DFT results

Calculations on the reaction HfCl4 → HfCl3* + Cl* at a full inhibitor layer of methanethiol (bound by MeSH + OH* → CH3S* + H2O; 3.3 per nm²) on amorphous HfO2 with 6.7 OH per nm² (1.19 nm² cell) with HSE06-D3(BJ)//r2SCAN+rVV10 (remark: not checked against measurements; one patch of a glass that a learned potential made) yield an energy of the adsorbed products relative to the separated reactants of -1.80 eV.